pristine (001) facet of m-HfO$_2$, surface Hf atom (bonded to 6 O, and to Cl of the adsorbate; 1.1 Å below the adsorbate-free surface's top heavy atom) beside reacted SiMe3Cl (split into C3H9Si (on O) and Cl (on Hf)), surface coverage 0.95 nm⁻² | PBEsol ΔSCF on r²SCAN+rVV10 geometries (remark: its lab check passed, but had no case like this; the surface is metastable, as it has a lower form; its calibration, in a metal, may not carry over; other products may be lower; less sure for a transition metal in a compound) | Hf 4f7/2 core ionization energy (relative to the vacuum level of the surface with no adsorbate, calibrated using one experimental peak) 21.65 eV